Simulation summary

At the r²SCAN+rVV10 level, Sr3CdO4 (Cmmm) shows a volume per atom of 15.8 Å3/atom.
At the r²SCAN level, the (001) face of Fe<sub>2</sub>BeSi (I4/mmm) shows a surface energy per unit area of 2.43 J/m2.
At the r²SCAN level, LuAuGe (P63mc) shows a net magnetization of 0.00 μB per atom.
According to r²SCANh, Ga<sub>3</sub>AlP<sub>4</sub> (I-42m) has a computed bandgap of 2.36 eV.